DFT results

r2SCAN, from the Fermi surface run on ZrNi5 intermetallic (space group P6/mmm) finished: average plasma frequency ω_p = 4.13 eV
DFT-r2SCAN run on CsNaNb16O32Sr6 (space group Pm) finished: elongation ratio of the Wulff shape = 1.01, Wulff shape flatness = 2.5, proportion of the equilibrium particle surface occupied by the dominant facet type = 56 %, Wulff-averaged surface energy = 0.95 J/m², formation energy E_f of 5 nm NPs = -2.675 eV/atom, sphericity of the Wulff shape = 0.77